Q: What does r2SCAN-L give for AlGaMn2Nb2Ni2 [P-4m2] (remark: doubtful: it includes the strain energy of another functional's geometry)?
A: The mixing energy relative to NbMnNiAl and NbMnNiGa in the F-43m structure is -0.258 meV atom⁻¹.